Computed values

Q: What does rev-vdW-DF2//r2SCAN+rVV10 give for tris(cyclopentadienyl)lanthanum adsorbed on a full inhibitor layer of butanethiol (bound by BuSH + OH* → C4H9S* + H2O; 3.3 per nm²) on amorphous HfO2 with 6.7 OH per nm² (1.19 nm² cell) (remark: not checked against measurements; includes a rearrangement of the surface; one patch of a glass that a learned potential made)?
A: The molecular adsorption energy (negative if bound) is -0.95 eV.